We ran PBEsol on CaPbS2 in C2/m (remark: without LO-TO splitting) and found that its highest-frequency Γ mode without LO–TO splitting is 251 1/cm.